Simulation summary

- K4AgCl5(100) surface (I4), 14.3 Å thick film: HLE17 ionization energy 7.03 eV
- ordered GeS0.5Te0.5 (Pmc21), nanosheet, 1-layer: SG4 ionization energy 4.37 eV
- LiHoSe2(11-20) surface (R-3m), 4.0 Å thick film: DFT-HSE06 ionization energy 6.10 eV
- NpO2F2 (R-3m), nanosheet, 3 layers thick: MS0 ionization energy 7.78 eV
- ordered Sr0.5Ca1.5Ge(110) surface (Pmc21), 12.8 Å thick film: r2SCAN+rVV10 ionization energy 2.51 eV
- ordered Mg0.5Cd0.5Te(110) surface (Pmc21), 15.8 Å thick film: BLYP+D3(BJ) ionization energy 5.26 eV
- ordered PbS0.5Te0.5(11-20) surface (R3m), 6.4 Å thick film: MS0 ionization energy 4.79 eV
- Cs2InBiI6(10-10) surface (R-3), 5.1 Å thick film: DFT-r2SCAN ionization energy 5.13 eV
- RbNaS(100) surface (P4/nmm), 11.6 Å thick film: DFT-PBEsol ionization energy 3.68 eV
- ordered Ge0.5Si2.5C(11-20) surface (P3m1), 8.4 Å thick film: DFT-HSE06 (remark: doubtful: this k-mesh is coarse for a metal) ionization energy 4.79 eV
- W2Mo3S2Se8, substitutional Bi on the Mo site (site 3 of 3) in a sheet, 1 in every 6 substituted: SCAN+rVV10 ionization energy 5.07 eV
- BaPdS2 (Cmcm), (110) surface, 5.7 Å film: DFT (LDA) ionization energy 3.64 eV
- Ga2SSeTe(010) surface (Cm), 3.9 Å thick film: DFT-r2SCAN ionization energy 5.81 eV
- LuVO4, slab cut parallel to the (001) plane, approximately 8 Å thick, indexed in the unit cell of the ordered structure: HSE12s ionization energy 8.77 eV
- Sc2Ga3AlN6(100) surface (C2/m), 4.5 Å thick film: DFT-PBEsol ionization energy 3.23 eV
- Rb2MnHgCl6(10-10) surface (R-3), 8.4 Å thick film: DFT-PBEsol (remark: not the ground state) ionization energy 4.97 eV
- AgPb2ClBr4(100) surface (C2/m), 11.9 Å thick film: DFT-HSE06 ionization energy 7.12 eV
- CeCo2Ge2 (I4/mmm), (100) surface, 4.0 Å film: DFT-PBEsol ionization energy 4.17 eV
- CdHg2Zn2Se5(100) surface (Imm2), 6.2 Å thick film: SG4 ionization energy 5.11 eV
- AgAlO2(110) surface (I-42d), 7.0 Å thick film: DFT-r2SCAN ionization energy 6.09 eV
- MgHg2Se3(100) surface (Imm2), 8.6 Å thick film: DFT-r2SCAN ionization energy 5.93 eV
- CdI2-type CoBr2, nanosheet, 2 layers thick: mTASK ionization energy 6.63 eV
- ordered CdSe0.5Te0.5(100) surface (P4/nmm), 4.2 Å thick film: DFT-HSE06 (remark: doubtful: this k-mesh is coarse for a metal) ionization energy 5.19 eV
- BaO3(010) surface (Aea2), 10.7 Å thick film: TASK ionization energy 4.09 eV